When BaSrCa$_2$O$_2$Te$_2$ [P3m1, trigonal] (biaxial ε$_∥$ = +1.2%, (0001) plane) is calculated with DFT (r2SCAN), the energy relative to the unstrained cell is 1.414 meV/atom and the mean in-plane stress, positive in tension is 0.626 GPa. We ran PET-OMAD-S+D3(BJ) (machine-learned potential) on Mg3AlGaSe6 [R3m] (+3% uniaxial strain along [1-100]) and found that its energy relative to the unstrained cell is 2.791 meV/atom and its uniaxial stress, positive in tension is 1.315 GPa. When CaO$_2$ [C2/c, monoclinic] (ε_[010] = +2%, uniaxial) is calculated with DFT (r2SCAN), the energy relative to the unstrained cell is 2.027 meV/atom and the uniaxial stress, positive in tension is 2.636 GPa. We ran PET-OMat-S (machine-learned potential) on BaNiO2 [Cmcm] (+1.2% shear strain between [001] and [010]) and found that its energy relative to the unstrained cell is 0.217 meV/atom and its shear stress is 0.345 GPa. We ran DFT (LDA) on CaBi [P6$_3$/mmc, hexagonal] (biaxial ε$_∥$ = +0.8%, (0001) plane) (remark: doubtful) and found that its energy relative to the unstrained cell is 0.922 meV/atom. We ran SCAN+rVV10 on quartz (SiO$_2$) [P3$_2$21, trigonal] (+2% equibiaxial strain in (0001), other strain components zero) and found that its energy relative to the unstrained cell is 2.171 meV/atom and its mean in-plane stress, positive in tension is 1.777 GPa. We ran GAM on CsRbHOCl [P1, triclinic] (biaxial ε$_∥$ = +0.75%, (001) plane) and found that its energy relative to the unstrained cell is 0.071 meV/atom and its mean in-plane stress, positive in tension is 0.274 GPa. We ran GFN1-xTB (tight binding) on AlP [P4$_2$/mnm, tetragonal] (ε_[001] = +1.5%, uniaxial) and found that its energy relative to the unstrained cell is 1.553 meV/atom and its uniaxial stress, positive in tension is 1.446 GPa. We ran vdW-DF-C09 on CdZn2STe2 [I-4m2] (-3% uniaxial strain along [001]) and found that its energy relative to the unstrained cell is 2.001 meV/atom and its uniaxial stress, positive in tension is -0.790 GPa. We ran Tersoff (force field) on zinc-blende SiGe [F-43m] (+2.4% biaxial strain in the (110) plane) and found that its energy relative to the unstrained cell is 13.87 meV/atom and its mean in-plane stress, positive in tension is 4.188 GPa. When Al$_3$PSb$_2$ [I-4m2, tetragonal] (biaxial ε$_∥$ = -4.5%, (001) plane) is calculated with DFT (r2SCAN), the energy relative to the unstrained cell is 37.28 meV/atom and the mean in-plane stress, positive in tension is -5.329 GPa. When In$_4$P$_2$AsSb [P3m1, trigonal] (biaxial ε$_∥$ = -1%, (0001) plane) is calculated with GFN1-xTB (tight binding), the energy relative to the unstrained cell is 1.736 meV/atom and the mean in-plane stress, positive in tension is -0.978 GPa. When Al$_2$SiS [I-42d, tetragonal] (ε_[100] = +1%, uniaxial) is calculated with PET-MAD-S 1.6 (machine-learned potential), the energy relative to the unstrained cell is 0.330 meV/atom and the uniaxial stress, positive in tension is 0.534 GPa. We ran DFT (LDA) on GaS [R-3m, rhombohedral] (sheared by +2.25% between the [11-20] and [0001] axes) and found that its energy relative to the unstrained cell is 0.408 meV/atom and its shear stress is 0.268 GPa. When AlGaNP [P1, triclinic] (ε_[100] = +0.75%, uniaxial) is calculated with DFT-PBEsol, the energy relative to the unstrained cell is 0.243 meV/atom and the uniaxial stress, positive in tension is 0.720 GPa. We ran PET-OMat-S (machine-learned potential) on β-Sn [I41/amd] (+3% uniaxial strain along [110]) and found that its energy relative to the unstrained cell is 3.951 meV/atom and its uniaxial stress, positive in tension is 1.453 GPa. We ran PET-OMat-S (machine-learned potential) on CaYPt2 [P4/mmm] (-0.75% uniaxial strain along [001]) and found that its energy relative to the unstrained cell is 0.290 meV/atom and its uniaxial stress, positive in tension is -0.563 GPa. When Ruddlesden-Popper Sr$_2$TiO$_4$ [I4/mmm, tetragonal] (biaxial ε$_∥$ = +1.5%, (110) plane) is calculated with DFT (r2SCAN), the energy relative to the unstrained cell is 4.881 meV/atom and the mean in-plane stress, positive in tension is 3.957 GPa. We ran PET-OMAD-S (machine-learned potential) on ZnHgSeTe [P3m1, trigonal] (biaxial ε$_∥$ = -3%, (001) plane) and found that its energy relative to the unstrained cell is 12.38 meV/atom and its mean in-plane stress, positive in tension is -2.464 GPa. When Al$_4$P$_3$Sb [Amm2, orthorhombic] (ε_[100] = -2.4%, uniaxial) is calculated with DFT (r2SCAN), the energy relative to the unstrained cell is 5.162 meV/atom and the uniaxial stress, positive in tension is -3.081 GPa. When LuCoC2 [Amm2] (+2.25% shear strain between [001] and [010]) is calculated with HSE12, the energy relative to the unstrained cell is 2.995 meV/atom and the shear stress is 3.764 GPa. When NaCuC$_2$ [P4/mmm, tetragonal] (biaxial ε$_∥$ = +2%, (110) plane) is calculated with vdW-DF-cx, the energy relative to the unstrained cell is 9.406 meV/atom and the mean in-plane stress, positive in tension is 4.269 GPa. When rock-salt SrO (ε_[111] = -1.6%, uniaxial) is calculated with DFT-PBEsol, the energy relative to the unstrained cell is 1.920 meV/atom and the uniaxial stress, positive in tension is -2.130 GPa. When chalcopyrite CdSnAs2 [I-42d] (-0.8% biaxial strain in the (110) plane) is calculated with MACE-MPA-0+D3(BJ) (machine-learned potential), the energy relative to the unstrained cell is 0.815 meV/atom and the mean in-plane stress, positive in tension is -0.576 GPa.